Simulation summary

## HfO2 [P42/nmc], -0.8% uniaxial strain along [110]
PET-OMat-S (machine-learned potential) results
strain energy per atom: 0.957 meV atom⁻¹
uniaxial normal stress (compression negative): -3.419 GPa